{"compound": "Cs3PSe7Sn", "space_group": "P-1, #2", "method": "r2SCAN+rVV10", "E above hull [meV/atom]": 0.0, "cohesive energy E_c [eV atom⁻¹]": 3.22, "mass density [g/cm^3]": 4.36, "spin-orbit-corrected formation energy per atom [eV atom⁻¹]": -0.862, "measured": "density 4.297 g/cm³ (triclinic, calculated from X-ray cell)"}
{"compound": "Ba2FeO6Re", "space_group": "I4/mmm, #139", "method": "r2SCAN+U", "imaginary dielectric function ε_2 (interband only) at 3 eV": 1.1, "imaginary dielectric function ε_2 (interband only) at 5 eV": 2.4}
{"compound": "CLa2Se", "space_group": "R-3m, #166", "method": "DFT (r2SCAN)", "V/N [Å³ per atom]": 24.9}
{"compound": "NiRuSnZn", "space_group": "F-43m, #216", "method": "DFT (r2SCAN)", "Sn 5s PDOS per atom integrated over occupied states": 1.3, "Sn 5s-band center vs. E_F (occupied states) [eV]": -8.99, "Sn 5p PDOS per atom integrated over occupied states": 3.0, "Sn 5p-band center vs. E_F (occupied states) [eV]": -4.61}
{"compound": "ScSnZr2", "space_group": "Cmcm, #63", "method": "DFT (r2SCAN)", "net spin moment [μ_B/atom]": 0.00}
{"compound": "Ba2Zn5In3", "space_group": "P-4m2", "method": "DFT (r2SCAN)", "intraband plasma frequency [eV]": 4.21, "v_F,rms [×10⁵ m/s]": 6.05, "ρλ [×10⁻¹⁶ Ω m²]": 18.9, "minimum plasma frequency [eV]": 3.55, "highest plasma frequency ω_p in any direction [eV]": 4.51, "resistivity scaling figure of merit ρλ for the best axis [×10⁻¹⁶ Ω m²]": 16.0}
{"compound": "Pd2Sc2Si3", "space_group": "Cmcm, #63", "method": "DFT (r2SCAN)", "elastic tensor component C44 [GPa]": 73.5, "elastic tensor component C55 [GPa]": 80.5, "elastic tensor component C66 [GPa]": 65.2}
{"compound": "Ba2BiNbO6", "space_group": "C2/m, #12", "method": "DFT (r2SCAN)", "band gap pressure coefficient [meV/GPa]": -29.0, "theoretical bandgap volume deformation potential α_V [eV]": 3.88, "theoretical direct band gap deformation potential ∂E_g,dir/∂ln V [eV]": 3.88, "bulk modulus (K) [GPa]": 133}
{"compound": "PdRhZr4", "space_group": "P4/mcc, #124", "method": "DFT (r2SCAN)", "real part of the dielectric constant at a wavelength of 633 nm": -5.5, "Im(ε) at 633 nm": 24}
{"compound": "Br6GaKU", "space_group": "P-31c, #163", "method": "r2SCAN+U", "N_v at 300 K [cm^-3]": 2.7e+20, "spacing between the uppermost valence band and the next one of like spin [eV]": 0.00, "splitting between the highest spin-up and highest spin-down valence states [eV]": 0.25}
{"compound": "Ba2F11V2", "space_group": "P3_2, #145", "method": "r2SCAN+U shifted to the HSE06 gap", "ordinary refractive index at 589 nm": 1.46, "refractive index at 589 nm for light polarized along c": 1.31}
{"compound": "Bi2Cl2Se", "space_group": "C2/m, #12", "method": "r2SCAN+rVV10", "Bi 6s PDOS per atom integrated over occupied states": 2.0, "normalized first moment of the occupied Bi 6s projected density of states about the VBM [eV]": -10.51, "Bi 6p PDOS per atom integrated over occupied states": 2.4, "Se 4p PDOS per atom integrated over occupied states": 4.5, "normalized first moment of the occupied Se 4p projected density of states about the VBM [eV]": -3.00, "Cl 3p PDOS per atom integrated over occupied states": 5.5}
{"compound": "Rb2PbPdF6", "space_group": "Fm-3m", "method": "DFT (r2SCAN)", "electron density-of-states effective mass [m₀]": 19, "conduction-band effective DOS at 300 K [cm^-3]": 2.1e+21, "gap to the next-higher conduction band in the same spin channel [eV]": 0.00, "hole effective mass m_p* [m₀]": 0.86, "density-of-states mass m_d* for holes [m₀]": 1.7, "N_v at 300 K [cm^-3]": 5.8e+19}
{"compound": "Ba5Mn4O21Y8", "space_group": "I4/m, #87", "method": "r2SCAN+U", "avg. Bader vol. (Ba) [Å^3]": 23.5, "avg. Bader vol. (Y) [Å^3]": 12.2, "avg. Bader vol. (Mn) [Å^3]": 10.2, "avg. Bader vol. (O) [Å^3]": 14.1}
{"compound": "LaNiPdSb2", "space_group": "P4/nmm", "method": "DFT (r2SCAN)", "imaginary dielectric function ε_2 (interband only) at 3 eV": 12, "imaginary dielectric function ε_2 (interband only) at 5 eV": 8.0}
{"compound": "K2Sn2S5", "space_group": "C2/c", "method": "r2SCAN+rVV10", "K 3p PDOS per atom integrated over occupied states": 6.0, "normalized first moment of the occupied K 3p projected density of states about the VBM [eV]": -12.71, "Sn 5s PDOS per atom integrated over occupied states": 1.2, "normalized first moment of the occupied Sn 5s projected density of states about the VBM [eV]": -7.71, "Sn 5p PDOS per atom integrated over occupied states": 2.0, "S 3p PDOS per atom integrated over occupied states": 4.8}